DFT results

* H-terminated Ge(001)-(2×1) except at the reaction site, reaction SiH3CH3(g) → SiH3* + CH3* (dissociative adsorption; SiH3 goes to the Sn atom and CH3 to the Ge atom) at neighbouring atoms of two dimers in one row (bare Ge and bare Sn), lateral cell area of 2.56 nm²: r2SCAN+rVV10 d(Si-Sn) of the new bond, product 2.58 Å, d(C-Ge) of the new bond, product 1.97 Å